First-principles data

GeBiSbS<sub>4</sub> [R3m, #160], two-dimensional (2D) nanosheet, 1L by PBEsol (remark: doubtful) -> electron affinity 5.1 eV
MgScGaO<sub>4</sub>(11-20) surface [R3m, #160], 4.9-Å-thick slab by PBE -> electron affinity 2.2 eV
HfZrS4 [C2/m], sheet, 2 layers by vdW-DF2 -> electron affinity 5.5 eV
BeCd<sub>2</sub>SSe<sub>2</sub>(010) surface [Imm2, #44], 6.1-Å-thick slab by HSE06@PBE -> electron affinity 3.6 eV
GaAl<sub>2</sub>As<sub>3</sub>, (100) thin film, slab thickness ca. 10 Å, Miller indices {110} in the underlying cubic lattice, Sb substitution at the outermost As positions by HSE06@PBE -> electron affinity 4.1 eV
NaAuO<sub>2</sub>(100) surface [C2/m, #12], 8.9-Å-thick slab by PBE0@PBE -> electron affinity 3.8 eV
α-cristobalite SiO<sub>2</sub>(100) surface [P4<sub>1</sub>2<sub>1</sub>2, #92], 7.6-Å-thick slab by PBE -> electron affinity 2.5 eV [measured: SiO2 (amorphous): electron affinity 0.9 eV (298 K)]
zincblende CuCl(110) surface [F-43m, #216], 16.9-Å-thick slab by PBE -> electron affinity 3.9 eV
HgSe, (110) thin film, approximately 9 Å thick, with Te on the outermost Se sites by LDA -> electron affinity 4.4 eV
Janus PtSSe, two-dimensional (2D) nanosheet, 1L by LDA (remark: doubtful) -> electron affinity 4.3 eV
ScInN<sub>2</sub>, (010) thin film, approximately 9 Å thick by HSE06 -> electron affinity 2.2 eV
Mg<sub>2</sub>OsH<sub>6</sub>(111) surface [Fm-3m, #225], 11.5-Å-thick slab by PBEsol -> electron affinity 2.0 eV
diamond-cubic Ge(111) surface [Fd-3m, #227], H-passivated thin film, t = 16.6 Å by HSEsol -> electron affinity 4.0 eV
WMoTe4 [Cm], sheet, 2 layers by PBE0@PBE (remark: doubtful) -> electron affinity 3.1 eV
WSSe [Pm, #6], two-dimensional (2D) nanosheet, 2L by optB88-vdW (remark: doubtful) -> electron affinity 3.9 eV
GaBSb2 [R3m], (11-20) surface, 4.0 Å film by PBEsol -> electron affinity 3.9 eV